Calculated properties

| Compound | Symmetry | System | Method | Surface formation energy [J/m²] |
|---|---|---|---|---|
| orthorhombic TiMoCo | Ima2 | (010) surface, 8.8 Å thick | r2SCAN | 2.82 |
| tetragonal LaMn₂Si₂ | I4/mmm | (101) surface, 3.7 Å thick | PBEsol | 2.03 |
| monoclinic Ga₃P₂As | Cm | (010) surface, 5.8 Å thick | PET-OMat-S (machine-learned potential) | 0.67 |
| tetragonal RhPtAl₂ | P4/mmm | (110) surface, 4.4 Å thick | PBE | 1.38 |